First-principles data

| crystal | symmetry | system | functional | result |
|---|---|---|---|---|
| Br₅InSn₂ | I4/mcm, #140 | - | HSE06 hybrid DFT | computed least direct gap 3.09 eV |
| AlHSnSr | P3m1, #156 | temperature: 600, doping: 20 | scattering in proportion to the density of states in r2SCAN with spin-orbit coupling | Seebeck coefficient with 10²⁰ electrons per cm³ at 600 K, with scattering in proportion to the density of states -188 μV/K; Seebeck coefficient with 10²⁰ holes per cm³ at 600 K, with scattering in proportion to the density of states 37 μV/K |
| BSb | F-43m | - | r2SCAN meta-GGA | electronic permittivity 10.82; lowest optical vibration at Γ 599 cm⁻¹; highest vibration at Γ, with the longitudinal shift 614 cm⁻¹; polar coupling factor 1/ε∞ − 1/ε0 0.0047 |
| HfGeTe4 | Cmc21 | - | HSE06 hybrid DFT | computed least direct gap 0.92 eV |